Computed values

bond cleavage in cyclo[C(CCH)CCHCHCHCH]* yielding cyclo[CCCHCHCHCH]* and CHC* on the Ru(10-15) slab was studied in harmonic transition-state theory on optB88-vdW//rev-vdW-DF2 (remark: the same calculation in rev-vdW-DF2 missed its lab check on barriers), where its log₁₀ of the forward rate constant k<sub>f</sub> (s⁻¹) at 200 °C equals -0.5, its log₁₀ of the forward rate constant k<sub>f</sub> (s⁻¹) at 300 °C equals 1.9, its log₁₀ of the forward rate constant k<sub>f</sub> (s⁻¹) at 400 °C equals 3.6 and its log10 k<sub>b</sub> (s⁻¹ per site, unit coverages) at 300 °C equals 0.5.